First-principles data

## HgCd2MgTe4 (Pm), at a pressure of 2 GPa
PBE0 results
volume: 33.3 Å³/atom

## PbSrBr3Cl (Pmm2)
r²SCAN results
remark: doubtful
hole mass (harmonic mean over directions): 1.320 m_e

## GaSnLiF6 (P312)
PET-MAD-S 1.6 (machine-learned potential) results
volume: 13.2 Å³/atom

## SnCd2GeP4 (I-4)
OFR2 results
hole mass (harmonic mean over directions): 0.159 m_e

## Cu4AuLa (F-43m)
r²SCAN results
density of states within about 0.2 eV of the Fermi level: 0.493 states/eV per atom
Drude plasma energy (mean over directions): 3.639 eV
resistivity times mean free path, ρλ (mean over directions): 18.46 10⁻¹⁶ Ω m²

## PtPd3Zn2Si4 (C2)
r²SCAN results
calculated band gap: 0.00 eV

## gamma-GaSe (R3m), +2% uniaxial strain along [1-100]
DFT-LDA results
lowest optical phonon at the zone centre (negative if imaginary): 54.97 cm⁻¹

## Mo2W (P-1)
PET-MAD-S 1.6 (machine-learned potential) results
volume: 15.9 Å³/atom

## Hf3Al4B2 (R32)
r²SCAN results
formation energy: -0.27 eV/atom

## BiLi2SbSe4 (P2/m)
SevenNet-0 (machine-learned potential) results
bulk modulus: 39 GPa

## TiNbMoPt (F-43m)
RPA@PBEsol results
remark: doubtful: it includes the strain energy of another functional's geometry
formation energy: -0.43 eV/atom

## WNi6Zn (P4/mmm), +1% biaxial strain in the (001) plane
GGA-PBEsol results
lowest optical phonon at the zone centre (negative if imaginary): 137.2 cm⁻¹

## Al2Sc2InYN6 (Cm)
r2SCAN+SOC results
volume: 11.1 Å³/atom

## AgAcOSe (P4/nmm), +1.5% isotropic strain within the (110) plane
r²SCAN results
lattice constant a: 4.251 Å
lattice constant c: 9.650 Å
density: 8.187 g/cm³
mean distance to the nearest neighbour: 2.635 Å
shortest distance from Ag to its first shell of neighbours: 2.788 Å
longest distance from Ag to its first shell of neighbours: 3.045 Å

## BiGa3Se4Te2 (Cm)
rVV10 results
remark: without LO-TO splitting
highest zone-center phonon: 258 cm-1

## AlCuRhTi (F-43m)
r²SCAN results
density: 7.250 g/cm³
mean distance to the nearest neighbour: 2.618 Å
lattice constant a: 6.046 Å
mean distance from the Rh site to its 8 nearest neighbours: 2.618 Å

## Zn3BeS3Te (P3m1)
GGA-PBEsol results
hole mass (harmonic mean over directions): 0.277 m_e
shear modulus (Hill average): 31.87 GPa
Young's modulus (Hill average): 83.08 GPa
elastic constant C11: 111.6 GPa
elastic constant C12: 49.28 GPa

## GaInSe2 (P3m1), at a pressure of 1.5 GPa
r2SCAN+D3(BJ) results
lowest optical phonon at the zone centre (negative if imaginary): 23.84 cm⁻¹

## MgBeSi2P4 (I-4)
GGA-PBEsol results
hole mass (harmonic mean over directions): 0.369 m_e
shear modulus (Hill average): 45.98 GPa
Young's modulus (Hill average): 117.1 GPa
elastic constant C11: 129.0 GPa
elastic constant C12: 60.92 GPa

## NiV (P4/mmm)
HSE results
calculated band gap: 0.00 eV

## TiMoN (Imma)
GGA-PBEsol results
volume: 11.8 Å³/atom

## Ba4Hg2BiAsSb2 (Pm)
r2SCAN0 results
calculated band gap: 1.14 eV

## PdNiVTi5 (Pmm2), +4.5% isotropic strain within the (100) plane
rMS-RPBEl results
volume: 16.0 Å³/atom

## NbV2Zr3N6 (P3m1)
GGA-PBEsol results
remark: without LO-TO splitting
highest zone-center phonon: 571 cm-1